First-principles data

The reaction H2O(g) → OH* + H* (dissociative adsorption) at the two atoms of one dimer (bare C and bare C) on diamond(001) (2×1), H-covered apart from the site (1.01 nm² cell) was studied in r²SCAN+rVV10, where its R(O-C) in the transition-state geometry, new bond equals 1.83 Å, its R(H-C) in the transition-state geometry, new bond equals 1.77 Å, its TS bond length of the O–H bond that is cleaved equals 1.07 Å and its lower bound on ν‡ (imaginary mode, absolute value) equals 661 cm-1.